DFT results

formula	symmetry	method	result
Cu2MgO2	P41212	DFT-HSE06	calculated least direct gap 2.28 eV
NbFeGe	No. 189	DFT-r2SCAN	density 8.36 g/cm³; energy above competing phases 9 meV/atom; cohesive energy 5.34 eV/atom; states at Fermi level 0.52 per eV per atom
Cs<sub>2</sub>KRhCl<sub>6</sub>	No. 225	DFT-PBE	formation energy -1.51 eV/atom
TaMoC<sub>2</sub>	No. 166	DFT-r2SCAN	centre of the filled Ta d states -5.58 eV